Formula	System	Method	Remark	Result
Ru at the Σ27(115)[1-10] STGB in fcc Cu	1.00 nm² per solute atom	DFT (r2SCAN)	only its sign was checked against measurements	Rice-Wang change in the work of separation per solute atom (negative if embrittling) (solute at its most stable site on either fracture surface) 0.20 eV; change in the work of separation per area (solute at its most stable site on either fracture surface) 0.03 J/m²
NiAl(110)/SiO₂(0001) coincidence interface (α-quartz, O-terminated), Ti on Al site	Γ = 1/1.74 atoms/nm², 15:8 interface supercell, twisted by 30°, SiO₂ lattice strained 2.9% and 0.8%	DFT-PBEsol	the same calculation in r2SCAN missed its lab check; an idealized interface, with no sites tried inside the SiO2; the partner has distorted; the conductor would break within itself first; the fracture surfaces are metastable; the bare oxygen-rich face may have a lower form	Rice-Wang change in the work of separation per solute atom (negative if embrittling) (solute on the NiAl fracture surface) 0.84 eV
Cl-for-Ni substitution at the CSL interface of NiAl(110) and WC-type TaN(0001) (Ta-terminated)	Γ = 1/1.51 atoms/nm², 13:20 interface supercell, twisted by 16.1°, TaN lattice strained 1.5% and -0.6%	RPBE	the same calculation in r2SCAN missed its lab check; an idealized interface, with no sites tried inside the TaN; the conductor would break within itself first	Rice-Wang change in the work of separation per solute atom (negative if embrittling) (solute on the NiAl fracture surface) -3.13 eV
Ni-site Ti at the (110) twin boundary in NiSi (MnP structure type)	0.68 nm² per solute atom	DFT-PBEsol	not checked against measurements; the fracture surfaces are metastable	Rice-Wang change in the work of separation per solute atom (negative if embrittling) (solute left where the cleavage finds it) -0.12 eV
Cl-for-Al substitution at the CSL interface of Al₃Sc(111) and WC-type TaN(0001) (Ta-terminated)	Γ = 1/0.87 atoms/nm², 1:4 interface supercell, twisted by 0°, TaN lattice strained -1.6% and -1.6%	DFT-PBEsol	the same calculation in r2SCAN missed its lab check; an idealized interface, with no sites tried inside the TaN; the conductor would break within itself first	Rice-Wang change in the work of separation per solute atom (negative if embrittling) (solute on the Al3Sc fracture surface) -2.51 eV
B_Si at the (103)[010] symmetric tilt grain boundary in C11b MoSi₂	0.99 nm² per solute atom	DFT (r2SCAN)	not checked against measurements	Rice-Wang change in the work of separation per solute atom (negative if embrittling) (solute at its most stable site on either fracture surface) -0.18 eV; change in the work of separation per area (solute at its most stable site on either fracture surface) -0.03 J/m²; free-surface segregation energy from a substitutional site in bulk MoSi2 (negative if bound) (solute at its most stable site on either fracture surface) -0.61 eV
Si at the Mo(110)/TaN(0001) coincidence interface with Ta-terminated WC-type TaN	Γ = 1/1.05 atoms/nm², 15:14 interface supercell, twisted by 0.4°, TaN lattice strained 1.4% and -0.7%	DFT-PBEsol	the same calculation in r2SCAN missed its lab check; an idealized interface, with no sites tried inside the TaN	Rice-Wang change in the work of separation per solute atom (negative if embrittling) (solute on the Mo fracture surface) -0.75 eV
copper at the coincidence-lattice interface between the (001) faces of Mo and TiN	Γ = 1/0.79 atoms/nm², 8:9 interface supercell, twisted by 45°, TiN lattice strained -0.7% and -0.7%	DFT (r2SCAN)	this method missed its lab check; an idealized interface, with no sites tried inside the TiN	Rice-Wang change in the work of separation per solute atom (negative if embrittling) (solute on the TiN fracture surface) 3.41 eV; change in the work of separation per area (solute on the TiN fracture surface) 0.69 J/m²
RuAl(110)/3C-SiC(111) CSL heterointerface (Si-terminated SiC) with interstitial N	Γ = 1/1.64 atoms/nm², 13:20 interface supercell, twisted by 16.1°, SiC lattice strained 0.8% and -1.3%	RPBE	the same calculation in r2SCAN missed its lab check; an idealized interface, with no sites tried inside the SiC; includes a transfer of charge that parted faces wouldn't have	Rice-Wang change in the work of separation per solute atom (negative if embrittling) (solute on the SiC fracture surface) -0.66 eV
Ru at the Σ9 (221)[1-10] symmetric tilt grain boundary in bcc Mo	one solute atom per 0.89 nm²	DFT-PBEsol	only its sign in r2SCAN was checked against measurements	Rice-Wang change in the work of separation per solute atom (negative if embrittling) (solute at its most stable site on either fracture surface) 0.54 eV
As substituting for Si at the coincidence interface of B20 CoSi(001) with Ti-terminated TiN(111)	Γ = 1/1.15 atoms/nm², 6:15 interface supercell, twisted by 0°, TiN lattice strained 1.5% and -2.4%	DFT (r2SCAN)	this method missed its lab check; an idealized interface, with no sites tried inside the TiN; the host has moments that may be an artifact; the interface was relaxed in a higher electronic state; the conductor would break within itself first	Rice-Wang change in the work of separation per solute atom (negative if embrittling) (solute on the CoSi fracture surface) -0.87 eV; change in the work of separation per area (solute on the CoSi fracture surface) -0.12 J/m²
Th at the Ir(111)/TiN(111) coincidence interface with Ti-terminated TiN	Γ = 1/1.02 atoms/nm², 16:13 interface supercell, twisted by 13.9°, TiN lattice strained 0.8% and 0.8%	RPBE	the same calculation in r2SCAN missed its lab check; an idealized interface, with no sites tried inside the TiN; the conductor would break within itself first	Rice-Wang change in the work of separation per solute atom (negative if embrittling) (solute on the TiN fracture surface) 0.45 eV